Calculated properties

Crystal; Symmetry; Theory; Mean atomic volume [A^3/atom]
LiNa3O5W; P-1; r²SCAN; 11.3